Simulation summary

Formula  Space group  Case  Method  Result
1T-chromium ditelluride  -  atomically thin sheet, N = 2 layers  rVV10  work function 5.27 eV
(10-10) cinnabar-type mercuric selenide surface  P3_121, trigonal  thickness t = 6.1 Å  DFT (PBEsol)  electron affinity χ 4.56 eV
(110) LuN2Ti surface  P4/mmm, tetragonal  thickness t = 6.7 Å  MACE-MPA-0 (machine-learned potential)  specific surface energy 1.16 J/m2
(001) GeSi3 surface  P2/m, monoclinic  slab thickness 13.5 Å, H-passivated  HSE06@PBE  theoretical band-gap energy 1.33 eV